β-Si3N4(0001) with 6.0 NH2 and 6.0 NH per nm², reaction N-H* + N-Si(SiCl3)Cl2* → (N)2Si(SiCl3)Cl* + HCl (later ligand exchange; following N-H* + Si2Cl6 → N-Si(SiCl3)Cl2* + HCl; the grafted Si is bonded to one NH of the surface; SiCl3 = trichlorosilyl), 1.50 nm² cell by HSE06-D3(BJ)//r2SCAN+rVV10 (remark: r2SCAN+rVV10 missed its lab check on barriers; may be largely strain; the saddle may be that of another motion) → activation barrier 1.60 eV
a single W adatom on α-cristobalite SiO2(101) with 4.9 Si-CH3 per nm², unreacted with the surface by HSE06+D3(BJ)//r2SCAN+rVV10 (remark: the same calculation in r2SCAN+rVV10 missed its lab check; rests on an intact structure that is metastable against reacting with the surface) → binding energy against the free atom (positive if bound) 0.44 eV
host-network oxygen near the interface of a-In3GaZn2O8 covered by a-HfO2, 6.6 Å into the amorphous In3GaZn2O8 from interface 2, total charge +1, reaction: O-H → H on another O, sought towards the channel's middle by r2SCAN (remark: one path at one site in one model; may include a change elsewhere in the stack; only H's modes are counted; not checked against measurements) → zero-point correction to the forward barrier (with hydrogen) -0.125 eV, zero-point correction to the forward barrier (with deuterium) -0.089 eV, zero-point correction to the reverse barrier (with hydrogen) -0.139 eV, zero-point correction to the reverse barrier (with deuterium) -0.098 eV, zero-point correction to the reaction energy (with hydrogen) 0.014 eV, zero-point correction to the reaction energy (with deuterium) 0.010 eV
otherwise Cl-terminated Si(001)-(2×1), reaction SiCl4(g) → SiCl3* + Cl* (dissociative adsorption) at the two atoms of one dimer (bare Si and bare Si), in-plane supercell area of 2.36 nm² by HSE06-D3(BJ)//r2SCAN+rVV10 with a ωB97M-V cluster correction (remark: not checked against measurements) → adsorption energy before reaction (negative if bound) -0.63 eV, reaction energy (from the separated reactants to the product) -2.19 eV
dissociation of adsorbed CH3CH(CH3)NC(CH3)N into adsorbed CH3CH(CH2)NC(CH3)N and H on the Al/Co-terminated CoAl(110) surface by rev-vdW-DF2 (remark: not checked against measurements) → reaction energy (each species adsorbed separately) -0.48 eV
the gas-phase reaction LaCp3(AsH3) → LaCp3 + AsH3 by ωB97M-V//PBE0-D3(BJ) (remark: not checked against measurements) → bond dissociation enthalpy at 298 K 41.5 kJ/mol, Gibbs energy of reaction at 298 K and 1 bar 0.0 kJ/mol, Gibbs energy of reaction at 500 K and 1 bar -30 kJ/mol, Gibbs energy of reaction at 700 K and 1 bar -60 kJ/mol
surface-fluorinated α-Al2O3(0001), 10.2 F nm⁻², top Al atom (originally bonded to 3 F and 3 O) carrying 2 C2H5 (the surface has 2 F fewer), 1.37 nm² supercell with the surface rebuilt by r2SCAN+rVV10 (remark: a state may be metastable; the starting site has a lower form; the surface has many rebuilt forms, and lower ones may exist) → Bader charge of the Al atom 2.47 e, total Bader charge of the ligands -1.47 e, outward displacement of the Al atom 0.70 Å, length of the Al atom's shortest bond to the surface 1.85 Å, number of the Al atom's remaining bonds to the surface 2
free pair of neutral calcium and germanium atoms, most stable electronic state found within the spin-unrestricted approach by scalar-relativistic r2SCAN → expectation value of S² (0.5 Å apart) 6.02, expectation value of S² (0.6 Å apart) 6.01, expectation value of S² (0.7 Å apart) 6.01, expectation value of S² (0.8 Å apart) 6.01, expectation value of S² (0.9 Å apart) 2.01, expectation value of S² (1 Å apart) 0.00